Formula; Case; Functional; Remark; Result
thermal ALD of RhAl on Al/Rh-terminated RhAl(110) using RhF6 and then AlH(CH3)2; doses: 10 Pa for 2 s then 100 Pa for 10 s, with 5 s purges; a mean-field microkinetic model on RPBE//rev-vdW-DF2 (worse than guessing on published processes); "this model missed its lab check; saturation is unsure, as dense layers rebuild the surface; self-limited growth, off the film's composition, with solid C favoured"; "net growth per cycle of aluminum at a deposition temperature of 300 °C 0.013 atoms/nm²; net growth per cycle of rhodium at a deposition temperature of 300 °C 3.4 atoms/nm²"
thermal ALD of TiAl on Al-terminated γ-TiAl(110) from TiF4, then AlH3(N(CH3)3); doses: 10 Pa for 2 s then 100 Pa for 10 s, with 5 s purges; a mean-field microkinetic model on r2SCAN+rVV10//rev-vdW-DF2 (worse than guessing on published processes); "this model missed its lab check; some by-products' volatility is assumed; the slab's lower magnetic state isn't used; no growth of TiAl, with solid TiH2 favoured; that may be false, as this functional puts deposition too far uphill"; "net growth per cycle of aluminum at a deposition temperature of 100 °C 0.00 atoms/nm²; net growth per cycle of titanium at a deposition temperature of 100 °C 0.00 atoms/nm²"
thermal ALD of NiAl on Al/Ni-terminated NiAl(110) from Ni(iPr-dad)2, then Al(CH3)3; doses: 10 Pa for 2 s then 100 Pa for 10 s, with 5 s purges, iPr-dad: 1,4-diisopropyl-1,4-diazabutadiene; a mean-field microkinetic model on RPBE//rev-vdW-DF2 (worse than guessing on published processes); "this model missed its lab check; the model has no sink for the precursor's carbon, so any that stays limits growth; no growth of NiAl, with solid C favoured; that may be false, as this functional puts deposition too far uphill"; "net growth per cycle of aluminum at a deposition temperature of 200 °C 0.00 atoms/nm²; net growth per cycle of nickel at a deposition temperature of 200 °C 0.00 atoms/nm²"
thermal atomic layer deposition of Al3Ta from sequential pulses of Ta((CH3)3CN)(N(CH3)2)3 and Al(CH3)3 on the Al-terminated Al3Ta(110) surface; doses: 10 Pa for 2 s then 100 Pa for 10 s, with 5 s purges; a mean-field microkinetic model on rev-vdW-DF2 (worse than guessing on published processes); "this model missed its lab check; growth from the precursor alone may be false; the model has no sink for the precursor's carbon, so any that stays limits growth; no growth of Al3Ta, with solid AlN favoured; that may be false, as this functional puts deposition too far uphill; the co-reactant alone keeps depositing its own metal; not yet steady"; "net growth per cycle of aluminum at a deposition temperature of 300 °C 0.16 atoms/nm²; net growth per cycle of tantalum at a deposition temperature of 300 °C 0.053 atoms/nm²"
thermal ALD of CoAl on Al/Co-terminated CoAl(110) using Co(CH2CHCH2)(CO)3 and then Al(CH3)3; doses: 10 Pa for 2 s then 100 Pa for 10 s, with 5 s purges; a mean-field microkinetic model on optB88-vdW//rev-vdW-DF2 (worse than guessing on published processes); "this model missed its lab check; growth from the precursor alone may be false; the model has no sink for the precursor's carbon, so any that stays limits growth; no growth of CoAl, with solid C favoured; that may be false, as this functional puts deposition too far uphill; not yet steady"; "net growth per cycle of aluminum at a deposition temperature of 100 °C 0.00 atoms/nm²; net growth per cycle of cobalt at a deposition temperature of 100 °C 0.040 atoms/nm²"
thermal ALD of RuAl on Al-terminated RuAl(100) from Ru(EtCp)2, then Al(CH3)2Cl, then H2; doses: 10 Pa for 2 s then 100 Pa for 10 s then 100 Pa for 10 s, with 5 s purges; a mean-field microkinetic model on optB88-vdW//rev-vdW-DF2 (worse than guessing on published processes); "this model missed its lab check; depends on steps whose barriers are unknown; the model has no sink for the precursor's carbon, so any that stays limits growth; no growth of RuAl, with solid C favoured; that may be false, as this functional puts deposition too far uphill"; "net growth per cycle of aluminum at a deposition temperature of 100 °C 0.00 atoms/nm²; net growth per cycle of ruthenium at a deposition temperature of 100 °C 0.00 atoms/nm²; net growth per cycle of aluminum at a deposition temperature of 300 °C 0.00 atoms/nm²; net growth per cycle of ruthenium at a deposition temperature of 300 °C 0.00 atoms/nm²; net growth per cycle of aluminum at a deposition temperature of 400 °C 0.00 atoms/nm²; net growth per cycle of ruthenium at a deposition temperature of 400 °C 0.00 atoms/nm²"
thermal ALD of Al3Ti on Al-terminated Al3Ti(110) from Ti(N(CH3)2)4, then Al(N(CH3)2)3, then H2; doses: 10 Pa for 2 s then 100 Pa for 10 s then 100 Pa for 10 s, with 5 s purges; a mean-field microkinetic model on RPBE//rev-vdW-DF2 (worse than guessing on published processes); "this model missed its lab check; the model has no sink for the precursor's carbon, so any that stays limits growth; saturation is unsure, as dense layers rebuild the surface; no growth of Al3Ti, with solid TiC favoured; that may be false, as this functional puts deposition too far uphill; not yet steady"; "net growth per cycle of aluminum at a deposition temperature of 100 °C -0.024 atoms/nm²; net growth per cycle of titanium at a deposition temperature of 100 °C 0.00 atoms/nm²; net growth per cycle of aluminum at a deposition temperature of 200 °C -0.089 atoms/nm²; net growth per cycle of titanium at a deposition temperature of 200 °C -0.017 atoms/nm²"
thermal ALD of Al3Sc on Al/Sc-terminated Al3Sc(111) from Sc(Me-amd)Cp2, then Al(CH3)2Cl, then H2; doses: 10 Pa for 2 s then 100 Pa for 10 s then 100 Pa for 10 s, with 5 s purges, Me-amd: N,N'-dimethylacetamidinate; a mean-field microkinetic model on rev-vdW-DF2 (worse than guessing on published processes); "this model missed its lab check; the model has no sink for the precursor's carbon, so any that stays limits growth; saturation is unsure, as dense layers rebuild the surface; no growth of Al3Sc, with solid ScN favoured; that may be false, as this functional puts deposition too far uphill"; "net growth per cycle of aluminum at a deposition temperature of 100 °C 0.00 atoms/nm²; net growth per cycle of scandium at a deposition temperature of 100 °C 0.00 atoms/nm²"
thermal ALD of CuAl2 on Al-terminated θ-CuAl2(001) from [CuI]3, then Al(CH3CH(CH2)CH3)3; doses: 10 Pa for 2 s then 100 Pa for 10 s, with 5 s purges; a mean-field microkinetic model on optB88-vdW//rev-vdW-DF2 (worse than guessing on published processes); "this model missed its lab check; growth from the precursor alone may be false; saturation is unsure, as dense layers rebuild the surface; unlimited, CVD-like growth from an endless supply of gas, off the film's composition; the amount may depend on the film's assumed reach; the co-reactant alone keeps depositing its own metal"; "net growth per cycle of aluminum at a deposition temperature of 200 °C 320000 atoms/nm²; net growth per cycle of copper at a deposition temperature of 200 °C 100 atoms/nm²"
thermal ALD of IrAl on Al/Ir-terminated IrAl(110) from Ir(acac)(CO)2, then Al(C2H5)3; doses: 10 Pa for 2 s then 100 Pa for 10 s, with 5 s purges, acac: acetylacetonate; a mean-field microkinetic model on optB88-vdW//rev-vdW-DF2 (worse than guessing on published processes); "this model missed its lab check; growth from the precursor alone may be false; the model has no sink for the precursor's carbon, so any that stays limits growth; no growth of IrAl, with solid Al2O3 favoured; that may be false, as this functional puts deposition too far uphill; not yet steady"; "net growth per cycle of aluminum at a deposition temperature of 400 °C 0.00 atoms/nm²; net growth per cycle of iridium at a deposition temperature of 400 °C 0.00 atoms/nm²"